PBEsol+SOC predicts that a (001) film of MnAl2Ge (about 8 Å thick (on the ordered crystal's own axes)) has an electron work function of 3.76 eV.

hybrid DFT (HSE06) predicts that the (110) surface of Ag6ZnSn2 in Immm (film 11.4 angstroms in thickness) has an electron work function of 4.44 eV.

hybrid DFT (HSE06) predicts that the (10-10) surface of Ti2Co3Ge in P63/mmc (film 12.5 angstroms in thickness) has an electron work function of 4.08 eV.

DFT (r2SCAN) gives the (0001) surface of Sc4IrNi2 in R-3m (film 21.5 angstroms in thickness) an electron work function of 2.66 eV.

DFT (PBEsol) predicts that the (11-20) surface of CrMoCN in P-3m1 (5.5 Å film) has an electron work function of 4.28 eV.

HISS+SOC gives the (100) surface of Ag2Sn in I4/mmm (film 7.3 angstroms in thickness) an electron work function of 4.25 eV.

DFT (r2SCAN) predicts that the (100) surface of Ba5RhAu2 in Pbam (film 9.0 angstroms in thickness) has an electron work function of 2.36 eV.

DFT-LDA predicts that a two-dimensional (2D) nanosheet of TiTe in P4/nmm (layer number N = 1) has an electron work function of 3.99 eV.